First-principles data

GeSc2 [P4/nmm, tetragonal], (001) surface, 14.8 Å film
functional: r²SCAN
average nearest-neighbor distance ⟨d_NN⟩: 2.866 angstrom
slab thickness between the outermost nuclei: 12.53 angstrom
shortest interatomic distance: 2.805 angstrom

TiPtAl5 [P4/mmm], neutral Al vacancy (12-fold site), 28-atom cell
functional: HSE
density of states N(E) averaged over approximately E_F ± 0.4 eV: 0.315 states/eV per atom

CuTiGe [P63mc], neutral Cu-on-Ge antisite, 36-atom cell
functional: SOGGA
density of states N(E) averaged over approximately E_F ± 0.4 eV: 0.527 states/eV per atom

Hf3Ni6Pt6Ti [Fmm2, orthorhombic]
functional: BEEF-vdW
remark: doubtful: it includes the strain energy of another functional's geometry
Ti2Pt3Ni3–Hf2Pt3Ni3 mixing energy (Pmmm endmembers as reference): 5.353 meV per atom

AgAuK2Te2 [P-6m2, hexagonal], (11-20) surface, 4.7 Å film
functional: r²SCAN
average nearest-neighbor distance ⟨d_NN⟩: 2.812 angstrom
slab thickness between the outermost nuclei: 3.147 angstrom
shortest interatomic distance: 2.594 angstrom

AuCu3O8Rb4 [Cm, monoclinic]
functional: GGA-PBEsol
remark: doubtful: it relaxed to a cell whose proportions differ from the given one's by over 8%
heat of formation: -0.99 eV atom⁻¹

Ca3CuRh [Pmmn, orthorhombic], (100) surface, 12.6 Å film
functional: r²SCAN
average nearest-neighbor distance ⟨d_NN⟩: 2.706 angstrom
slab thickness between the outermost nuclei: 10.58 angstrom
shortest interatomic distance: 2.424 angstrom

SbSc5Se5 [C2/m, monoclinic], (100) surface, 5.8 Å film
functional: GGA-PBEsol
density of states N(E) averaged over approximately E_F ± 0.2 eV: 0.411 states/eV per atom

RuV3Zr2 [P6_3/mmc, hexagonal], (10-10) surface, 13.6 Å film
functional: GGA-PBEsol
surface energy per unit area: 2.48 J/m^2

MgNSc3 [P1, triclinic], As at the N position (As_N) (site 2 of 2), 1 in 6
functional: optB88-vdW
density of states N(E) averaged over approximately E_F ± 0.4 eV: 1.004 states/eV per atom

Zn3Al2Si3N8 [Pm], C substituting for N (site 7 of 8), 12.5% C
functional: TASK
density of states N(E) averaged over approximately E_F ± 0.4 eV: 0.119 states/eV per atom

B2CaCo3 [P6/mmm, hexagonal], neutral C interstitial defect (C_i), 36-atom cell, from the pure elements
functional: r²SCAN+rVV10
ΔE_f: 1.93 eV

AsFrSe3 [P2_1, monoclinic], (100) surface, 19.8 Å film
functional: r²SCAN
E_vac − E_CBM: 3.07 eV

SiCl2 [Pnma], P substituting for Si, 1 in 8
functional: LDA
remark: doubtful
net μ_spin per cell: 0.204 μB
largest on-site spin moment: 0.016 μB

Ca2Pt3Rh [R-3m, rhombohedral], neutral missing Pt atom (v_Pt), 24-atom cell
functional: LDA
density of states N(E) averaged over approximately E_F ± 0.4 eV: 0.538 states/eV per atom

K2Li2O4Pb [C2/m, monoclinic], neutral missing Li atom (v_Li), 27-atom cell
functional: HSE
calculated maximum gap around the Fermi energy: 1.681 eV
calculated occupied-unoccupied gap: 1.594 eV
net μ_spin per cell: 1 μB
largest on-site spin moment: 0.816 μB